DFT results

CsRbOsO4 (I-4), (100) surface, 13.2 Å film
functional: DFT (r2SCAN)
surface energy: 0.17 J/m²

Nb2Au3 (I4/mmm), (110) surface, 4.1 Å film
functional: HSEsol
remark: doubtful: it includes the strain energy of another functional's geometry
surface energy: 1.90 J/m²

BaCa(110) surface (P4/nmm), 9.9 Å thick
functional: DFT (r2SCAN)
surface energy: 0.40 J/m²

MgSnZr(001) surface (P4/nmm), 7.8 Å thick
functional: hybrid DFT (HSE06)
remark: doubtful: it includes the strain energy of another functional's geometry
surface energy: 1.27 J/m²

Ag$_{2}$O$_{6}$TeZn$_{2}$(010) surface (C2/m), 4.6 Å thick
functional: DFT (r2SCAN)
surface energy: 0.71 J/m²

C$_{2}$NiSc(100) surface (P4/nmm), 5.0 Å thick
functional: DFT (PBEsol)
surface energy: 2.26 J/m²

FeNi$_{4}$Pd(110) surface (C2/m), 12.8 Å thick
functional: DFT (PBEsol)
surface energy: 2.59 J/m²

TiV3C2P2 (P3m1), (11-20) surface, 4.6 Å film
functional: hybrid DFT (HSE06)
remark: doubtful: it includes the strain energy of another functional's geometry
surface energy: 2.67 J/m²

BeCsF$_{3}$(001) surface (P2$_{1}$2$_{1}$2$_{1}$), 12.9 Å thick
functional: DFT (r2SCAN)
surface energy: 0.15 J/m²

AgAuLa$_{2}$Mg$_{4}$(110) surface (Amm2), 6.0 Å thick
functional: hybrid DFT (HSE06)
remark: doubtful: it includes the strain energy of another functional's geometry
surface energy: 1.07 J/m²

FeCo2Pt3Ni2 (P4mm), (110) surface, 3.8 Å film
functional: SevenNet-0 (machine-learned potential)
surface energy: 1.79 J/m²

BIr(010) surface (Pnma), 7.7 Å thick
functional: DFT (LDA)
remark: doubtful: it includes the strain energy of another functional's geometry
surface energy: 2.60 J/m²

AuPd$_{3}$Sn$_{6}$(11-20) surface (R-3m), 4.4 Å thick
functional: PET-OMAD-S (machine-learned potential)
surface energy: 0.75 J/m²

Br$_{3}$ClMgRb$_{2}$(100) surface (Immm), 12.5 Å thick
functional: DFT (PBEsol)
surface energy: 0.19 J/m²

mitrofanovite Pt$_{3}$Te$_{4}$(11-20) surface, 8.0 Å thick
functional: PET-MAD-S 1.6 (machine-learned potential)
surface energy: 0.88 J/m²

CoGeZr(001) surface (P4/nmm), 6.4 Å thick
functional: DFT (LDA)
remark: doubtful: it includes the strain energy of another functional's geometry
surface energy: 1.74 J/m²

SSeTl$_{4}$(010) surface (C2/m), 8.7 Å thick
functional: PET-OMat-S (machine-learned potential)
surface energy: 0.19 J/m²

S$_{6}$Sc$_{5}$Y(010) surface (C2/m), 5.5 Å thick
functional: PET-MAD-S 1.6 (machine-learned potential)
surface energy: 1.20 J/m²

FrTlCl3 (Fm-3m), (110) surface, 7.8 Å film
functional: PET-MAD-S 1.6+D3(BJ) (machine-learned potential)
surface energy: 0.22 J/m²

Ca$_{3}$GaIn$_{2}$Mg$_{3}$(10-10) surface (P-62m), 6.9 Å thick
functional: DFT (PBEsol)
surface energy: 0.90 J/m²

half-Heusler MgPdSb (F-43m), (110) surface, 11.1 Å film
functional: vdW-DF2
remark: doubtful: it includes the strain energy of another functional's geometry
surface energy: 0.66 J/m²

Mg$_{2}$NiSi(11-20) surface (P6$_{3}$/mmc), 4.1 Å thick
functional: DFT (LDA)
remark: doubtful: it includes the strain energy of another functional's geometry
surface energy: 1.18 J/m²

HgMnTe$_{2}$(11-20) surface (R-3m), 3.8 Å thick
functional: DFT (r2SCAN)
remark: doubtful: it includes the strain energy of another functional's geometry
surface energy: 0.06 J/m²

ScNbSi (I4/mmm), (100) surface, 7.7 Å film
functional: SevenNet-0 (machine-learned potential)
surface energy: 1.76 J/m²

MoPd4 (R-3m), (10-11) surface, 9.5 Å film
functional: vdW-DF3-opt1
remark: doubtful: it includes the strain energy of another functional's geometry
surface energy: 2.17 J/m²

CoGa$_{2}$(100) surface (I4/mmm), 4.0 Å thick
functional: DFT (r2SCAN)
surface energy: 1.33 J/m²

V3Mo (Cmcm), (110) surface, 9.8 Å film
functional: hybrid DFT (HSE06)
remark: doubtful: it includes the strain energy of another functional's geometry
surface energy: 2.99 J/m²

AuCa$_{4}$N$_{2}$Sn(110) surface (Amm2), 4.3 Å thick
functional: DFT (r2SCAN)
surface energy: 0.89 J/m²

Ir3Ni (Pmmm), (110) surface, 8.7 Å film
functional: PET-OMat-S (machine-learned potential)
surface energy: 2.13 J/m²

Cl$_{3}$FrTl$_{2}$(100) surface (I4/mmm), 9.4 Å thick
functional: PET-MAD-S 1.6 (machine-learned potential)
surface energy: 0.14 J/m²

SrZn2Sn2 (P21/m), (100) surface, 18.7 Å film
functional: HSEsol
remark: doubtful: it includes the strain energy of another functional's geometry
surface energy: 0.68 J/m²

O$_{5}$TiW(010) surface (Cm), 9.4 Å thick
functional: DFT (r2SCAN)
surface energy: 0.86 J/m²